Calculated properties

At the r²SCAN level, an O atom (bonded to 1 In, 1 Ga and 1 Zn; 3.13 Å from the defect) at an O vacancy (charge 0; the missing O was bonded to 1 In and 1 Ga; nearest metals In at 1.6 Å, Ga at 1.6 Å, In at 3.2 Å, Zn at 3.6 Å and Ga at 3.8 Å) in a-InGaZnO4 (low density, 4.75 g/cc) (remark: not checked against measurements; a learned potential made the glass; with the core hole its sign may differ) shows an initial-state oxygen 1s core-electron binding energy minus its mean value in the film without defects of -0.11 eV and a defect-induced initial-state shift in the O 1s binding energy of the same atom of -0.07 eV.